[PET-OMAD-S (machine-learned potential)] Ba₂InSe₄ (P2₁/m): shear modulus (Hill average) = 14.89 GPa, Young's modulus (Hill average) = 38.57 GPa, highest zone-centre vibration of the computed cell = 228.3 cm⁻¹, Poisson's ratio (Hill average) = 0.295, longitudinal speed of sound in a polycrystal = 3.057 km/s, transverse speed of sound in a polycrystal = 1.647 km/s
[MACE-MPA-0+D3(BJ) (machine-learned potential)] In₄GaAs₄Sb (Cm): shear modulus (Hill average) = 20.40 GPa, Young's modulus (Hill average) = 54.39 GPa, Poisson's ratio (Hill average) = 0.333, Vickers hardness (empirical estimate) = 3.080 GPa, longitudinal speed of sound in a polycrystal = 3.845 km/s, transverse speed of sound in a polycrystal = 1.923 km/s
[PET-OMat-S (machine-learned potential)] Co₃PdPtNi₃ (Fmmm): shear modulus (Hill average) = 91.87 GPa, Young's modulus (Hill average) = 234.9 GPa, highest zone-centre vibration of the computed cell = 261.6 cm⁻¹, energy of mixing from Co3Pt2Ni3 and Co3Pd2Ni3 in the Pmmm structure = -2.919 meV/atom, Poisson's ratio (Hill average) = 0.279, longitudinal speed of sound in a polycrystal = 5.168 km/s
[PET-OMAD-S (machine-learned potential)] AuCu₈ (I4/mmm): shear modulus (Hill average) = 48.72 GPa, Young's modulus (Hill average) = 132.1 GPa, elastic constant C11 = 235.2 GPa, elastic constant C12 = 89.00 GPa, elastic constant C13 = 134.6 GPa, elastic constant C33 = 185.9 GPa
[HSE06] rubidium hexabromotitanate(IV) (Fm3̄m): shear modulus (Hill average) = 5.40 GPa, Young's modulus (Hill average) = 13.77 GPa, elastic constant C11 = 15.24 GPa, elastic constant C12 = 7.74 GPa, elastic constant C44 = 6.89 GPa, Poisson's ratio (Hill average) = 0.276
[r2SCAN] potassium fluorohafnate (P6̄2m): shear modulus (Hill average) = 30.45 GPa, Young's modulus (Hill average) = 78.60 GPa, elastic constant C11 = 104.4 GPa, elastic constant C12 = 48.44 GPa, elastic constant C13 = 27.79 GPa, elastic constant C33 = 148.1 GPa
[PET-OMat-S (machine-learned potential)] Y₂CuAgSe₄ (Pm): shear modulus (Hill average) = 21.93 GPa, Young's modulus (Hill average) = 57.09 GPa, highest zone-centre vibration of the computed cell = 202.0 cm⁻¹, energy of mixing from YCuSe2 and YAgSe2 in the P2/m structure = 12.28 meV/atom, Poisson's ratio (Hill average) = 0.302, longitudinal speed of sound in a polycrystal = 3.734 km/s
[rVV10] NiBi₂F₈ (C2/m) (remark: not the ground state): shear modulus (Hill average) = 21.85 GPa, Young's modulus (Hill average) = 58.24 GPa, largest spin moment on one atom = 1.699 μB, Poisson's ratio (Hill average) = 0.333
[SevenNet-l3i5 (machine-learned potential)] AgSi2P3 (Cm): shear modulus (Hill average) = 25.67 GPa, Young's modulus (Hill average) = 68.60 GPa, Poisson's ratio (Hill average) = 0.336, longitudinal speed of sound in a polycrystal = 5.319 km/s, transverse speed of sound in a polycrystal = 2.643 km/s, elastic Debye temperature = 328.9 K
[PBEsol] LaCoPoO₆ (P312): shear modulus (Hill average) = 52.98 GPa, Young's modulus (Hill average) = 141.1 GPa, elastic constant C11 = 237.9 GPa, elastic constant C12 = 122.1 GPa, elastic constant C13 = 99.44 GPa
[PBEsol] TiRhP (F4̄3m): shear modulus (Hill average) = 64.74 GPa, Young's modulus (Hill average) = 174.3 GPa, elastic constant C11 = 244.2 GPa, elastic constant C12 = 161.2 GPa, elastic constant C44 = 87.27 GPa, Poisson's ratio (Hill average) = 0.346
[PBEsol] Pb₃CdSeTe₃ (Cm): shear modulus (Hill average) = 20.06 GPa, Young's modulus (Hill average) = 52.63 GPa, Poisson's ratio (Hill average) = 0.312, longitudinal speed of sound in a polycrystal = 3.001 km/s, transverse speed of sound in a polycrystal = 1.570 km/s
[PBEsol] double perovskite La₂FeCoO₆ (R3̄): shear modulus (Hill average) = 61.86 GPa, Young's modulus (Hill average) = 167.6 GPa, elastic constant C11 = 272.5 GPa, elastic constant C12 = 165.3 GPa, elastic constant C13 = 136.2 GPa, elastic constant C33 = 312.4 GPa
[PBEsol] MgCd3HgSeTe4 (Cm): shear modulus (Hill average) = 13.59 GPa, Young's modulus (Hill average) = 36.77 GPa, highest zone-centre vibration of the computed cell = 253.6 cm⁻¹, energy of mixing from Cd4HgSeTe4 and Mg4HgSeTe4 in the Imm2 structure = 5.882 meV/atom, Poisson's ratio (Hill average) = 0.353, longitudinal speed of sound in a polycrystal = 3.204 km/s
[SevenNet-l3i5 (machine-learned potential)] Rh₅Sn (Cmmm): shear modulus (Hill average) = 56.21 GPa, Young's modulus (Hill average) = 155.5 GPa, Poisson's ratio (Hill average) = 0.383, longitudinal speed of sound in a polycrystal = 5.069 km/s, transverse speed of sound in a polycrystal = 2.207 km/s, elastic Debye temperature = 299.7 K
[MACE-MPA-0 (machine-learned potential)] Au₄InSi (P1̄): shear modulus (Hill average) = 13.92 GPa, Young's modulus (Hill average) = 38.87 GPa, Poisson's ratio (Hill average) = 0.397, longitudinal speed of sound in a polycrystal = 2.506 km/s, transverse speed of sound in a polycrystal = 1.037 km/s, elastic Debye temperature = 128.9 K
[PBEsol] Ca₂PtO₄ (Pbam): shear modulus (Hill average) = 59.28 GPa, Young's modulus (Hill average) = 154.1 GPa, Poisson's ratio (Hill average) = 0.300, longitudinal speed of sound in a polycrystal = 5.645 km/s, transverse speed of sound in a polycrystal = 3.019 km/s
[PET-OMat-S+D3(BJ) (machine-learned potential)] diindium pentatelluride(I): shear modulus (Hill average) = 9.14 GPa, Young's modulus (Hill average) = 23.86 GPa, Poisson's ratio (Hill average) = 0.305
[PBEsol] GdBiO3 (Cm): shear modulus (Hill average) = 24.49 GPa, Young's modulus (Hill average) = 64.64 GPa, largest spin moment on one atom = 6.838 μB, Poisson's ratio (Hill average) = 0.320
[SevenNet-l3i5 (machine-learned potential)] Ti₅Zn₂Ga₅ (C2/m): shear modulus (Hill average) = 35.15 GPa, Young's modulus (Hill average) = 95.51 GPa, Poisson's ratio (Hill average) = 0.359
[SevenNet-0 (machine-learned potential)] Ge₃Se₂O₄ (P1): shear modulus (Hill average) = 16.75 GPa, Young's modulus (Hill average) = 41.42 GPa, highest zone-centre vibration of the computed cell = 779.4 cm⁻¹, Poisson's ratio (Hill average) = 0.236, longitudinal speed of sound in a polycrystal = 3.404 km/s, transverse speed of sound in a polycrystal = 2.001 km/s
[MACE-MPA-0 (machine-learned potential)] La₂FeZnC (P4/mmm): shear modulus (Hill average) = 34.12 GPa, Young's modulus (Hill average) = 88.90 GPa, elastic constant C11 = 134.7 GPa, elastic constant C12 = 42.39 GPa, elastic constant C13 = 31.96 GPa, elastic constant C33 = 201.4 GPa
[PET-OMat-S (machine-learned potential)] Mg₄La₂NdAg₄ (Immm): shear modulus (Hill average) = 11.97 GPa, Young's modulus (Hill average) = 33.17 GPa, highest zone-centre vibration of the computed cell = 252.8 cm⁻¹, Poisson's ratio (Hill average) = 0.385, longitudinal speed of sound in a polycrystal = 3.342 km/s, transverse speed of sound in a polycrystal = 1.444 km/s
[MACE-MPA-0+D3(BJ) (machine-learned potential)] Ca4AlGa3As4O4 (Cm): shear modulus (Hill average) = 36.18 GPa, Young's modulus (Hill average) = 92.61 GPa, highest zone-centre vibration of the computed cell = 689.5 cm⁻¹, energy of mixing from CaAlAsO and CaGaAsO in the P63mc structure = 2.933 meV/atom, Poisson's ratio (Hill average) = 0.280, longitudinal speed of sound in a polycrystal = 5.269 km/s
[PET-MAD-S 1.6+D3(BJ) (machine-learned potential)] ordered ZnTe₀.₂₅Se₀.₇₅ (R3̄m): shear modulus (Hill average) = 17.94 GPa, Young's modulus (Hill average) = 45.42 GPa, elastic constant C11 = 95.42 GPa, elastic constant C12 = 34.21 GPa, elastic constant C13 = 10.88 GPa, elastic constant C33 = 34.45 GPa
[PET-OMat-S (machine-learned potential)] V₄W (R3̄m): shear modulus (Hill average) = 30.75 GPa, Young's modulus (Hill average) = 87.51 GPa, elastic constant C11 = 229.3 GPa, elastic constant C12 = 164.5 GPa, elastic constant C13 = 174.3 GPa, elastic constant C33 = 216.2 GPa
[PBEsol] CsAg₃Te₂ (C2/m): shear modulus (Hill average) = 6.80 GPa, Young's modulus (Hill average) = 17.08 GPa, Poisson's ratio (Hill average) = 0.256, longitudinal speed of sound in a polycrystal = 1.971 km/s, transverse speed of sound in a polycrystal = 1.129 km/s, elastic Debye temperature = 112.2 K
[PBEsol] Rb₂PdBr₄Cl₂ (I4/mmm): shear modulus (Hill average) = 7.25 GPa, Young's modulus (Hill average) = 18.61 GPa, elastic constant C11 = 26.55 GPa, elastic constant C12 = 7.64 GPa, elastic constant C13 = 9.71 GPa
[EAM (force field)] Fe₈Pt₆CoPd (P1̄): shear modulus (Hill average) = 52.82 GPa, Young's modulus (Hill average) = 145.6 GPa, highest zone-centre vibration of the computed cell = 248.3 cm⁻¹, energy of mixing from Fe4Pt3Co and Fe4Pt3Pd in the C2/m structure = 1.721 meV/atom, Poisson's ratio (Hill average) = 0.378, longitudinal speed of sound in a polycrystal = 4.288 km/s
[MACE-MPA-0 (machine-learned potential)] Cs5AuBr4 (I4/mmm): shear modulus (Hill average) = 3.86 GPa, Young's modulus (Hill average) = 10.10 GPa, elastic constant C11 = 13.73 GPa, elastic constant C12 = 9.21 GPa, elastic constant C13 = 3.38 GPa, elastic constant C33 = 20.54 GPa
[SevenNet-0 (machine-learned potential)] Ta₇NbPb (Imm2): shear modulus (Hill average) = 22.85 GPa, Young's modulus (Hill average) = 65.46 GPa, highest zone-centre vibration of the computed cell = 140.1 cm⁻¹, energy of mixing from Nb8Pb and Ta8Pb in the I4/mmm structure = -0.980 meV/atom, Poisson's ratio (Hill average) = 0.432, longitudinal speed of sound in a polycrystal = 3.528 km/s
[MACE-MPA-0+D3(BJ) (machine-learned potential)] K₂Li₂TiS₄ (P1): shear modulus (Hill average) = 12.44 GPa, Young's modulus (Hill average) = 31.56 GPa, highest zone-centre vibration of the computed cell = 508.7 cm⁻¹, Poisson's ratio (Hill average) = 0.269, longitudinal speed of sound in a polycrystal = 4.274 km/s, transverse speed of sound in a polycrystal = 2.404 km/s